First-principles data

crystal	space group	functional	result
tetragonal Pb$_{3}$Zn$_{2}$Te$_{5}$ (lead zinc telluride)	I$\bar{4}$m2	B1WC	calculated E$_{g}$ (direct) 1.313 eV
rhombohedral RbCa$_{2}$O$_{6}$At	R$\bar{3}$	HSE	mean atomic volume 16.7 Å^3/atom
tetragonal intermetallic Ca$_{2}$AuAg	P4/mmm	optPBE-vdW	heat of formation -0.63 eV atom⁻¹
tetragonal intermetallic Sc$_{2}$NiIn	P4/mmm	HSE	single-crystal elastic constant C13 64.38 GPa; single-crystal elastic constant C33 121.0 GPa; single-crystal elastic constant C44 50.23 GPa; Poisson's ratio ν$_{H}$ in the Hill approximation 0.285; longitudinal sound velocity v$_{l}$ (polycrystalline) 5.029 km/s; transverse wave speed c$_{T}$ in a polycrystalline solid 2.758 km/s